Simulation summary

compound  case  functional  remark  result
glassy Ga2O3  O atom (neighbours Ga at 1.83 Å (which has 4 O), Ga at 1.87 Å (5 O), Ga at 2.19 Å (5 O)), defect-free, quenched sample 3, 1 eV broadening, energy scale calibrated to ZnO's measured peak  r2SCAN with half a core hole  such values missed their lab check; a learned potential made the glass  onset of the O K-edge absorption (where the cross-section reaches 0.25 Mb) 532.26 eV; centroid of the O K-edge absorption (over 528 to 548 eV) 539.22 eV; peak energy of the O K-edge absorption (1st of 5 peaks) 535.0 eV; peak energy of the O K-edge absorption (2nd of 5 peaks) 540.1 eV; peak energy of the O K-edge absorption (3rd of 5 peaks) 542.3 eV; peak energy of the O K-edge absorption (4th of 5 peaks) 545.0 eV
aqueous oxidation of the Si-Si bond of Si(OSiH3)2(SiH3)-SiH3 (a cluster model of silicon under its native oxide) by H2O2  3 further explicit waters, etchant at 1 mol/L, multistep oxidation  LC-ωPBE-D3(BJ)/SMD//B3LYP-D4  this method missed its lab check  Gibbs energy of the reactant complex relative to the separated reactants (25 °C) 33.7 kJ/mol; Gibbs energy of the intermediate relative to the separated reactants (adduct, 25 °C) 72.6 kJ/mol; Gibbs energy of the second transition state relative to the separated reactants (Si-O forms, Si-Si breaks, O-O breaks and H transfer, 25 °C) 118.7 kJ/mol; Gibbs energy of the product complex relative to the separated reactants (25 °C) -509.0 kJ/mol
H-terminated Si0.75Ge0.25(001)-(2×1) apart from the reaction site, pseudomorphically strained to Si (−1.0%)  reaction Si2H6(g) → SiH3* + SiH3* (dissociative adsorption) at the two atoms of one dimer (bare Si and bare Si), 2.36 nm² cell  HSE06-D3(BJ)//r2SCAN+rVV10  not checked against measurements; one random arrangement of the alloy  adsorption energy before reaction (negative if bound) -0.64 eV; reaction energy (from the separated reactants to the product) -2.85 eV
reaction Mo((CH3)3CN)2(HN(CH3)2)(NH2)* → Mo((CH3)3CN)2(NH2)* + HN(CH3)2* on Mo/N-terminated β-Mo2N(001)  -  r2SCAN+rVV10//rev-vdW-DF2  this method puts whole depositions too far uphill; the program warned about an electronic state  reaction energy (each species adsorbed separately) -0.61 eV
unimolecular decomposition of CBr3I(g) to CBr3(g) and I(g)  -  ωB97M-V//ωB97X-D3(BJ)  not checked against measurements  bond dissociation energy at 0 K 1.60 eV
amorphous SiO2 surface bearing 4.1 OH groups per nm²  reaction O-[C3H9Si]* + Ru(acac)3 → O-Ru(acac)2* + [C3H9Si]acac (Ru(acac)3 = tris(acetylacetonato)ruthenium) at a full inhibitor layer of (dimethylamino)trimethylsilane (bound by SiMe3(NMe2) + H* → SiC3H9* + C2H7N; 2.8 per nm²), less one molecule per cell,, 1.45 nm² cell, gas at 10 Pa  transition-state theory on optB88-vdW//r2SCAN+rVV10  not checked against measurements; a higher saddle may lie on the way; crowded by its periodic images; one patch of a glass that a learned potential made; the slab has a lower form; with estimated vibrations  log10 of the net rate per site in s⁻¹, ignoring competing reactions (150 °C) -32.3; log10 of the net rate per site in s⁻¹, ignoring competing reactions (250 °C) -27.1; log10 of the net rate per site in s⁻¹, ignoring competing reactions (350 °C) -23.5
the gas-phase dissociation PO2(OH)⁺ → PO(OH)⁺ + O  -  ωB97M-V//ωB97X-D3(BJ)  not checked against measurements  dissociation energy at 0 K 3.88 eV
H-covered Si(001)-2×1, with one P atom just under the site  reaction Si3H8(g) + H* → SiH3* + Si2H6(g) (exchange with a surface group; the molecule's Si atom gives one of its own H atoms to the leaving group, and takes the surface's) at a surface Si atom, 2.36 nm² cell  r2SCAN+rVV10  not checked against measurements  adsorption energy before reaction (negative if bound) -0.43 eV
α-Al2O3  Al-site Ta, in its lowest form at each charge  hybrid DFT (HSE06)  the supercell may bias an open shell's anisotropy; not checked against measurements  slope of the formation energy with tensile biaxial strain in the (001) plane (charge +1, Fermi level at the valence band top) -172 meV/%; slope of the formation energy with tensile strain under uniaxial stress along [100] (charge +1, Fermi level at the valence band top, minimum over orientations) -75 meV/%; slope of the formation energy with tensile strain under uniaxial stress along [100] (charge +1, Fermi level at the valence band top, maximum over orientations) -39 meV/%
clean Si(001)-2×1, with its top layer of As  reaction Sb (adatom) + As (top layer) → Sb (top layer) + As (adatom) (incorporation of an adatom), 2.36 nm² cell  RPBE//r2SCAN+rVV10  not checked against measurements  incorporation energy (negative if favourable) 0.36 eV
bare monoclinic HfO2(001)  surface Hf atom (bonded to 6 O; 0.8 Å below the adsorbate-free surface's top heavy atom) beside intact adsorbed pyridine, coverage 0.95 per nm²  HSE06 ΔSCF on r2SCAN+rVV10 geometries  its lab check passed, but had no case like this; the surface is metastable, as it has a lower form; a bond of the surface opens; less sure for a transition metal in a compound  core-level Hf 4f7/2 binding-energy shift (relative to the substrate's own line) -0.21 eV
gaseous Ru(CO)4(PF3)⁻  doublet, anion of: tetracarbonyl(trifluorophosphine)ruthenium  ωB97X-D3(BJ)  -  zero-point energy 1.122 eV